Computed values

According to DFT-PBE, trigonal Co3BeGa2 (P-3m1, no. 164) has a net magnetization of 0.0 μB per atom.
At the DFT (r2SCAN) level, tetragonal ZrZn2Al (P4/mmm, no. 123) shows a net magnetization of 0.0 μB per atom.
According to r2SCAN+rVV10, orthorhombic BaLaRh2Si2 (Pmma, no. 51) has a net magnetization of 0.0 μB per atom.
According to DFT-PBE, orthorhombic LaIrAl (Pnma, no. 62) has a net magnetization of 0.0 μB per atom.
According to DFT (r2SCAN), rhombohedral PbCdF6 (R-3, no. 148) has a net magnetization of 0.0 μB per atom.
According to DFT (r2SCAN), monoclinic Cs3IrF6 (C2/m, no. 12) has a net magnetization of 0.0 μB per atom.
According to DFT (r2SCAN), hexagonal Rh3PbGe2 (P6/mmm, no. 191) has a net magnetization of 0.0 μB per atom.
At the DFT-PBE level, TaBeB4 (P6/mmm) shows a net magnetization of 0.0 μB per atom.
According to DFT (r2SCAN), orthorhombic La2RhPd (Amm2, no. 38) has a net magnetization of 0.0 μB per atom.
According to r2SCAN+rVV10, rhombohedral Sr3Sn4Te7 (R3, no. 146) has a net magnetization of 0.0 μB per atom.
At the DFT (r2SCAN) level, CaZnO2 (Pnma) shows a net magnetization of 0.0 μB per atom.
According to r2SCAN+rVV10, tetragonal CaBeF4 (I41/amd, no. 141) has a net magnetization of 0.0 μB per atom.